Computed values

1. bare Ta(110), surface Ta atom (bonded to 10 Ta, and to 2 O of the adsorbate; 0.1 Å above the adsorbate-free surface's top heavy atom) beside intact adsorbed acetic acid, coverage 0.81 per nm²: r²SCAN on r²SCAN+rVV10 geometries (remark: at best metastable, as a reacted form is lower) Bader atomic charge q(Ta) in the electronic ground state 0.29 e, q_Bader(Ta) with the core hole (hole charge included) -0.38 e
2. clean, distorted cubic TaN(100) surface, surface Ta atom (bonded to 5 N, and to N of the adsorbate; 0.5 Å below the adsorbate-free surface's top heavy atom; one of 3 alike) beside intact adsorbed benzotriazole, at a coverage of 0.65/nm²: r²SCAN on r²SCAN+rVV10 geometries (remark: the thin slab distorts; the surface is metastable, as it has a lower form) Bader atomic charge q(Ta) in the electronic ground state 1.97 e, q_Bader(Ta) with the core hole (hole charge included) 1.49 e, range (max − min) of Ta 4f7/2 shifts over like atoms in the initial-state approximation 0.28 eV